Simulation summary

cubic GaAs, Ga-site vacancy paired with B on the Ga site (V$_\text{Ga}$–B$_\text{Ga}$), charge -2, spin 1/2, about Cs symmetry, nucleus: As with 1 B at 2.13 Å and 2 Ga at 2.50 Å, with the most spin by PBEsol on HSE06 geometries → eQV_zz/h at the ⁷⁵As nucleus 31.1 MHz, site spin magnetisation (Voronoi-cell integration) 0.380 electrons
amorphous Al2O3 on amorphous In3GaZn2O8, O atom (bonded to 1 Al at 1.77 Å and 2 In at 2.07 to 2.15 Å; 2.5 Å from the defect's centre; 2.0 Å into the amorphous In3GaZn2O8 from the interface) at an O vacancy with added S (charge +4; 1.3 Å into the amorphous In3GaZn2O8 from the interface) in a stack by HSE06 (remark: one small model of the interface; includes a wider rearrangement of the stack; atoms move off their sites; the passivant doesn't stay bonded at the defect) → ground-state intrinsic atomic orbital (IAO) charge on the oxygen atom -0.85 e
interstitial H in amorphous In-Si-Zn oxide (In:Si:Zn = 3:1:2), mean over samples by r2SCAN (remark: a learned potential made the glass; not checked against measurements; the RPA puts such levels lower in energy; some of its traps are shallow in r2SCAN, and may ionise in a larger cell) → energy separation E$_{C}$ − E$_{T}$ for the +1/-1 transition between the lowest-energy sites of the two charge states -0.69 eV
Ta (Im$\bar{3}$m, #229), iron impurity atoms dissolved by PBEsol on r2SCAN geometries (remark: the same calculation in r2SCAN missed its lab check on differences between solutes) → Q$_{vac}$ (equilibrium, from the most stable site) 4.55 eV
OH adlayer on Al-terminated Ni$_{2}$Al$_{3}$(10$\bar{1}$1), 1.21 nm² surface supercell by RPBE//rev-vdW-DF2 (remark: not checked against measurements) → mean energy of formation per adsorbate from H$_{2}$O(g) and H$_{2}$(g) at 0.8 per nm² -1.53 eV, mean energy of formation per adsorbate from H$_{2}$O(g) and H$_{2}$(g) at 4.1 per nm² -1.34 eV, mean energy of formation per adsorbate from H$_{2}$O(g) and H$_{2}$(g) at 5.8 per nm² -1.30 eV, mean energy of formation per adsorbate from H$_{2}$O(g) and H$_{2}$(g) at 9.9 per nm² -1.23 eV
RuSi (Pm-3m), Ni on Ru's site by RPBE on r2SCAN geometries (remark: not checked against measurements) → solution energy of Ni relative to bulk Ni and bulk Ru 1.36 eV
N3≡Ga• + NH$_{2}$ near the polar-face SiO$_{2}$/Al$_{0.25}$Ga$_{0.75}$N interface, interface 1: metal-face Al$_{0.25}$Ga$_{0.75}$N(0001)/SiO$_{2}$, 0.6 Å into Al$_{0.25}$Ga$_{0.75}$N by TASK (remark: one site in one model; one charge is only metastable; a lower structure may be missing; the passivant also bonds to other atoms; its depth differs with its charge; the same calculation in HSE06 missed its lab check) → E$_{t}$ − E$_{v}$ (+1/0), Al$_{0.25}$Ga$_{0.75}$N -0.06 eV
HfO$_{2}$:Sn (Pca2₁, Sn on 6.25% of cation sites), (111)-oriented film at 0% epitaxial strain, biaxial, one Hf$_{30}$Sn$_{2}$O$_{64}$ special quasirandom structure, uniform switching through the t-phase by r2SCAN (remark: the same calculation in r2SCAN+rVV10 missed its lab check; real films switch at far lower fields) → E$_{c}$,int from the path's maximum slope, forward direction 21.0 MV/cm, homogeneous-switching coercive field from the path's steepest slope, backward 19.9 MV/cm
OsAl intermetallic (Pm$\bar{3}$m, #221), freestanding 0.85-nm-thick (110)-oriented thin film, thickness of 4 atomic planes by PBEsol on rescaled r2SCAN geometries → DOS at E$_{F}$ 0.823 states/(eV atom)
oxygen interstitial (O_i) in amorphous In-Ga oxide with In:Ga = 2:1, at a site where it rests at charge 0 as a peroxide ion, with O bonded to In at 2.18 Å, In at 2.23 Å, In at 2.26 Å, and O bonded to In at 2.17 Å, In at 2.43 Å, In at 2.56 Å, Fermi level at the conduction band minimum, against ½O2 by HISS (remark: a learned potential made the glass; not checked against measurements, and a related check on crystals missed; one site in one model) → formation energy in charge state -2 -1.87 eV
(101) surface of α-cristobalite SiO$_{2}$ with 4.9 Q³ silanols per nm², reaction Al-O-H* + SiH(NMe2)3 → Al-O-SiH(NMe2)2* + HNMe2 (next cycle's ligand exchange; following O-H* + AlMe3 → O-AlMe2* + CH4 and then O-AlMe2* + H2O → O-AlMe(OH)* + CH4 and then O-AlMe(OH)* + H2O → O-Al(OH)2* + CH4; the grafted Al is bonded to one O and one OH of the surface), 1.63 nm² surface cell by r2SCAN+rVV10 (remark: this method missed its lab check on barriers; the saddle covers only part of the step; the starting surface has a lower form) → E$_{a}$ (from the adsorbed state) 0.81 eV, E$_{TS}$ relative to the separated reactants -0.30 eV, reverse activation energy relative to the adsorbed products 1.12 eV, overall barrier height including desorption, max(E$_{j}$ − E$_{i}$) over all states i and later states j 0.81 eV
theta-Al$_{2}$O$_{3}$, O-site vacancy paired with Cl on the O site (V$_\text{O}$–Cl$_\text{O}$), in the lowest-lying minimum on its diffusion path by HSE06 (remark: a rival form or path lies close; not checked against measurements) → relaxation volume in charge state +1 with the Fermi level at the valence band maximum 6.6 Å³, relaxation volume for q = +1, E$_{F}$ at the CBM 13.9 Å³